{"compound": "ScAl", "space_group": "Pm-3m", "system": "free-standing 1.01 nm diameter [110] nanowire, 20 atoms per repeat, as Al10Sc10", "method": "PBEsol on rescaled r2SCAN geometries", "maximum magnetic moment per atomic site [μ_B]": 0.28, "minimum local magnetic moment (negative if antiparallel to the largest) [μ_B]": 0.00, "net total of the atom-resolved magnetic moments (20-atom cell) [μ_B]": 1.10}
{"compound": "P21/c HfO2 co-doped with 3.12% Y on the cation sublattice and 1.56% F on the anion sublattice", "system": "stress-free, one quasi-random Hf31YO63F cell", "method": "PBEsol", "remark": "not checked against measurements", "average high-frequency dielectric constant ε∞": 4.89}
{"compound": "Hf-substituted cubic SrTiO3 (Pm-3m) ([Hf] = 2.1×10²¹ cm⁻³, 12.5% of Ti sites)", "system": "periodic array of neutral dopants, at the undoped r2SCAN lattice, no spin-orbit coupling", "method": "r2SCAN", "remark": "not checked against measurements; forms that distort the whole host were lower", "number of mobile carriers per dopant in the bands of the host": 0.00}
{"compound": "BN", "space_group": "F-43m", "system": "Mn on B's site, charge -1, spin 5/2, about Td symmetry, nucleus: Mn with 4 N at 1.86 Å, part of the defect and with the most spin", "method": "r2SCAN on HSE06 geometries", "remark": "not checked against measurements", "nuclear quadrupole coupling constant of ⁵⁵Mn [MHz]": 0.00}